DFT results

Crystal; Space group; Method; net spin moment [Bohr magnetons per atom]
Li3Nb2S4Cl; R-3m; r2SCAN meta-GGA; 0.00
LaCl2F; C2/c, no. 15; r2SCAN meta-GGA; 0.00
Ba2CuO2(OH)2; C2/c, no. 15; r2SCAN+rVV10; 0.00
ordered ScSb0.5As0.5; R-3m, no. 166; r2SCAN+rVV10; 0.00
Rb2KP; P6_3/mmc, no. 194; LAK; 0.00
Fe8Si3O16; Cm, no. 8; r2SCAN+U; 0.00
NaCu3ZrS4; P-43m, no. 215; r2SCAN+rVV10; 0.00
K4Na2Os2O11; P4mm, no. 99; r2SCAN meta-GGA; 0.00